crystal & space group & system & method & remark & result \\
\hline
TiSiO$_{4}$ & F$\bar{4}$3m & fluorine interstitial defect & r²SCAN & - & binding energy for single-F insertion 0.50 eV; relaxation volume Ω$_{rel}$ of an interstitial fluorine atom -76.9 Å3; change in total magnetization of the cell upon insertion of one F atom 1 μB \\
Ca$_{3}$InN$_{3}$ & P6$_{3}$/m & - & r²SCAN & - & shear modulus G 52 GPa; elastic modulus 129 GPa \\
NaAuO$_{2}$ & P2$_{1}$/c & (1 0 0) surface plane & r²SCAN & - & E$_{surf}$ 0.83 J m⁻² \\
Hf$_{6}$N & P$\bar{3}$1m & - & r2SCAN+rVV10 & - & elongation of the Wulff polyhedron 1.11; flatness of the Wulff polyhedron 1; Wulff area ratio A$_{hkl}$/A$_{total}$ for the dominant form 29 %; area-averaged γ of the equilibrium crystal shape (ECS) 2.31 J m⁻²; E$_{f}$ of a 5 nm nanoparticle -0.270 eV per atom; sphericity (Wulff construction) 0.96 \\
Mn$_{4}$Si$_{7}$ & P$\bar{4}$c2 & (1 1 2) surface plane & r²SCAN & - & IP 4.36 eV \\
Li$_{4}$TeO$_{5}$ & P$\bar{1}$ & - & HSE06 & - & calculated direct gap E$_{g}$^dir 5.08 eV \\
Sr$_{3}$GeS$_{4}$ & R3m & - & r2SCAN+rVV10 & - & shear modulus G 25 GPa; elastic modulus 63 GPa \\
Ba$_{2}$In$_{7}$Ge & P$\bar{4}$m2 & (1 1 2) surface plane & r²SCAN & on (112), O next to Ba and In, H to Ba and Ge & E$_{a}$(H$_{2}$O* dissociation, r2SCAN) 0.81 eV; r²SCAN barrier height E$_{b}$ for dissociative chemisorption of gaseous H$_{2}$O 0.15 eV; r2SCAN transition-state energy for H$_{2}$O dissociation 0.152 eV \\
PaVO$_{5}$ & C2/c & - & r²SCAN & - & formation energy -3.18 eV per atom \\
Fe$_{8}$Ga & I4/mmm & - & r2SCAN+rVV10 & - & formation energy -0.05 eV per atom \\
Y2In & Pnma & (110) surface & r²SCAN & - & E$_{surf}$ 1.14 J m⁻² \\
Ti$_{4}$N$_{5}$ & I4/m & dilute Li dopant & r²SCAN & - & lithium heat of solution -0.73 eV; lithium solution energy E$_{sol}$ at saturation 1.34 eV; V(cell with one Li solute) − V(pristine cell) 2.4 Å3 \\
SnGeO4 & Cmmm & - & r2SCAN+rVV10 & - & cell volume per atom 10.6 Å3/atom \\
Hf$_{2}$NbIn & Cmcm & (0 0 1) surface plane & r2SCAN+rVV10 & - & E$_{surf}$ 2.09 J m⁻² \\
Ca$_{3}$In$_{2}$Br$_{8}$ & R$\bar{3}$m & - & HSE06 & - & calculated direct gap E$_{g}$^dir 4.29 eV \\
Ba2Ni6As5 & I4/mmm & - & r²SCAN & - & cell volume per atom 18.4 Å3/atom \\
SmScO$_{3}$ & Pnma & - & r²SCAN & 4f moments left out & net spin moment 0.00 μB/atom \\
HfVTc & Imma & (2 1 1) surface plane & r²SCAN & - & E$_{surf}$ 2.85 J m⁻² \\
Au$_{2}$C$_{3}$S$_{3}$ & C2/m & - & r²SCAN & - & density 6.14 g cm⁻³; energy relative to the most stable decomposition products 188 meV/atom; cohesive energy E$_{c}$ 4.69 eV per atom; total density of states (TDOS) at E$_{F}$ 0.01 per eV per atom \\
Pt$_{2}$ZnAl & P4/mmm & - & r²SCAN & - & formation energy -0.86 eV per atom \\
Sr$_{2}$MnAs$_{2}$ & Ibam & - & r²SCAN & - & net spin moment 0.00 μB/atom \\
KNa2GdBr6 & R3 & - & r²SCAN & the magnetic order is undecided & net spin moment 0.70 μB/atom \\
Hf$_{2}$CN & R$\bar{3}$m & - & PBEsol & - & density 13.43 g cm⁻³; energy relative to the most stable decomposition products 10 meV/atom; total density of states (TDOS) at E$_{F}$ 0.23 per eV per atom \\
CsIOF$_{4}$ & Pnma & - & r²SCAN & - & B$_{0}$ 13 GPa \\
Gd$_{2}$Ti$_{2}$O$_{7}$ pyrochlore & - & (1 1 0) surface plane & r²SCAN & with the H2O split & adsorption energy for H$_{2}$O bound to a cationic metal or metalloid centre -1.26 eV; E$_{ads}$(H$_{2}$O) − E$_{ads}$(NH$_{3}$) on a metal or metalloid ion -0.23 eV \\
MgB$_{2}$C$_{2}$ & Pnnm & (0 1 0) surface plane & HSE06, as a correction to r2SCAN+rVV10 & - & ionization potential from the HSE06 hybrid functional 2.44 eV; depth of the HSE06 conduction band minimum below the vacuum level 0.25 eV \\
RaPt$_{5}$ & P6/mmm & - & r²SCAN & - & average energy of a set of vacancies 1.10 eV \\
Zn8Ga15ZrO32 & R-3m & - & PBEsol & - & density 6.07 g cm⁻³; energy relative to the most stable decomposition products 39 meV/atom; total density of states (TDOS) at E$_{F}$ 0.03 per eV per atom \\
Ti$_{3}$ON & C2/m & (1 3 1) surface plane & the study of adsorption in HSE06+D4 (starting from r2SCAN's structures) & - & energy change on hydrogen adsorption using the HSE06 hybrid functional with Grimme's D4 dispersion -0.92 eV \\
Ca$_{3}$Bi$_{2}$O & Cmcm & - & r²SCAN & - & shear modulus G 25 GPa; elastic modulus 63 GPa \\
Sc$_{6}$RuBi$_{2}$ & P$\bar{6}$2m & - & r²SCAN & - & B$_{0}$ 74 GPa \\
CaAgP & P6$_{3}$/mmc & (10$\bar{1}$3) surface plane & r²SCAN & - & E$_{surf}$ 0.89 J m⁻² \\